First-principles data

[hybrid DFT (HSE06)] single oxygen vacancy flanked by 2 N that substitute for 2 O, near the interface of amorphous SiO2 on amorphous InGaZnO4, 6.4 Å into the amorphous InGaZnO4 from interface 1 (remark: one site in one model; the glass itself may hold the carrier; the defect moves or rebonds away from this site; an unsure charge correction; this method missed its lab check): trap energy E_T − E_V for the +6/+5 transition, with respect to the a-InGaZnO4 valence band = 2.02 eV